Relaxed structures from a DFT study of the gas-phase protolysis Sc(N(CH3)2)3 + HCOOH → Sc(N(CH3)2)2(HCOO) + HN(CH3)2

They can include metastable forms and fragments. Learned potentials proposed many of the starting structures.

A free molecule (5 C, 13 H, 2 N, 2 O and 1 Sc atoms, singlet), relaxed in ωB97X-D3(BJ):
23
pbc="F F F"
Sc -0.302 0.395 -0.335
C -0.816 -2.116 1.489
H -1.021 -3.127 1.083
H 0.268 -2.047 1.674
H -1.324 -2.049 2.472
N -1.246 -1.072 0.586
C -2.672 -1.12 0.322
H -2.971 -0.312 -0.372
H -3.275 -0.992 1.244
H -2.981 -2.076 -0.147
C 2.245 1.682 -0.8
H 2.978 1.382 -1.576
H 2.766 2.359 -0.094
H 1.468 2.284 -1.307
N 1.655 0.538 -0.13
C 2.641 -0.275 0.547
H 2.162 -1.136 1.04
H 3.401 -0.675 -0.154
H 3.185 0.295 1.327
O -1.389 2.274 -0.503
C -1.557 2.036 -1.735
H -2.114 2.766 -2.357
O -1.102 0.985 -2.273

The products' complex (7 C, 20 H, 3 N, 2 O and 1 Sc atoms, singlet), relaxed in ωB97X-D3(BJ):
33
pbc="F F F"
Sc -0.079 -0.851 -0.04
C 3.012 -0.398 0.212
H 3.454 0.517 0.664
H 3.755 -1.212 0.346
H 2.919 -0.219 -0.872
N 1.73 -0.73 0.782
C 1.802 -1.017 2.196
H 2.482 -1.863 2.427
H 2.157 -0.149 2.795
H 0.806 -1.299 2.591
C 0.52 1.046 -2.467
H 0.901 0.698 -3.45
H 1.398 1.305 -1.851
H -0.037 1.989 -2.659
N -0.291 0.054 -1.807
C -1.452 -0.322 -2.584
H -1.183 -0.758 -3.568
H -2.048 -1.088 -2.052
H -2.129 0.537 -2.784
C -0.107 2.072 1.14
H -0.526 2.921 1.708
H 0.012 2.375 0.09
H 0.884 1.811 1.536
N -0.978 0.89 1.191
C -2.34 1.18 0.717
H -2.285 1.478 -0.339
H -2.952 0.271 0.798
H -2.815 1.992 1.295
O -1.669 -1.916 1.113
C -1.408 -2.973 0.464
H -1.962 -3.905 0.706
O -0.538 -2.989 -0.444
H -1.034 0.554 2.148

The reactants' complex (7 C, 20 H, 3 N, 2 O and 1 Sc atoms, singlet), relaxed in ωB97X-D3(BJ):
33
pbc="F F F"
Sc 0.084 0.086 -0.13
C 2.366 -0.836 1.416
H 2.996 -1.729 1.217
H 2.903 -0.222 2.169
H 1.442 -1.199 1.909
N 2.049 -0.098 0.212
C 3.23 0.382 -0.463
H 3.836 1.055 0.18
H 3.901 -0.444 -0.783
H 2.955 0.954 -1.365
C -1.534 1.728 -2.306
H -1.154 2.675 -2.743
H -2.163 1.997 -1.442
H -2.195 1.266 -3.07
N -0.462 0.848 -1.902
C 0.405 0.499 -3.008
H 0.901 1.384 -3.46
H 1.212 -0.181 -2.674
H -0.138 -0.018 -3.827
C -2.515 0.471 1.191
H -2.945 1.476 1.378
H -3.11 -0.246 1.799
H -2.713 0.231 0.129
N -1.096 0.404 1.476
C -0.801 0.714 2.857
H -1.278 0.002 3.565
H 0.286 0.682 3.036
H -1.152 1.727 3.143
O -1.594 -3.919 0.588
C -1.25 -2.786 0.705
H -1.377 -2.107 1.568
O -0.598 -2.104 -0.299
H -0.493 -2.693 -1.065
